- ScGaAl2N4 (space group P-42m): DFT-LDA calculated Eg 2.98 eV
- GaCdAsS (space group R3m): DFT-LDA conduction-band effective mass 0.05 m_0
- Al₃GaP₂NAs (space group Pm): r²SCAN+D3(BJ) mean atomic volume 17.9 A^3/atom
- CoCuAg8 (space group Cmmm): PET-OMat-S (machine-learned potential) (remark: not the ground state) bulk elastic modulus 93 GPa
- RbKNaSb (space group P63mc): DFT-LDA C13 8.96 GPa, C33 30.58 GPa, C44 8.90 GPa, VRH Poisson's ratio 0.250, longitudinal sound speed in the polycrystalline material 3.178 km s⁻¹, polycrystalline transverse sound velocity 1.835 km s⁻¹
- ordered AlP₀.₇₅As₀.₂₅ (space group R3̄m): MACE-MPA-0 (machine-learned potential) frequency of the lowest Γ-point optical mode (negative values denote imaginary frequencies) 87.25 cm⁻¹
- Al₆As₅Sb (space group P4̄m2), at 3 GPa: r2SCAN meta-GGA (remark: without LO-TO splitting) maximum zone-center phonon frequency (no LO-TO splitting) 401 cm⁻¹
- MoRuAu (space group Fmm2): r2SCAN meta-GGA density of electronic states g(E) within roughly 0.4 eV on either side of the Fermi level 0.751 states/eV per atom, frequency of the highest optical mode at Γ in the computed cell 238.9 cm⁻¹